DFT results

GaIn₃NAs₃ in Cm, No. 8 by DFT-HSE06 -> atomic volume 23.4 Å3/atom
palladium (Pd), -1.5% biaxial strain in the (111) plane by DFT-r2SCAN -> ρλ perpendicular to the c-axis 3.962 10⁻¹⁶ Ω m², product of resistivity and electron mean free path along the c direction 5.347 10⁻¹⁶ Ω m², E(ε) − E(0) 5.454 meV per atom, average in-plane stress (σxx + σyy)/2 (tensile > 0) -4.354 GPa